1L-NbOCl2 in the NbOI2-type phase, uniform polarization reversal at fixed lattice, s is the path length over all atoms by r2SCAN+rVV10 (remark: not checked against measurements) => energy relative to the start at s = 0.04 Å 2.7 meV per 8-atom cell, energy relative to the start at s = 0.09 Å 13.0 meV per 8-atom cell, energy relative to the start at s = 0.14 Å 20.6 meV per 8-atom cell, energy relative to the start at s = 0.2 Å 13.8 meV per 8-atom cell, energy relative to the start at s = 0.26 Å 9.0 meV per 8-atom cell
1L-NbOBr2 in the NbOI2-type phase, at +4% strain along the halogen-bridged axis with the other axis held, uniform polarization reversal at fixed lattice, s is the path length over all atoms by r2SCAN+rVV10 (remark: not checked against measurements) => energy relative to the start at s = 0.04 Å 2.4 meV per 8-atom cell, energy relative to the start at s = 0.08 Å 8.8 meV per 8-atom cell, energy relative to the start at s = 0.12 Å 13.8 meV per 8-atom cell, energy relative to the start at s = 0.17 Å 9.0 meV per 8-atom cell, energy relative to the start at s = 0.22 Å 5.1 meV per 8-atom cell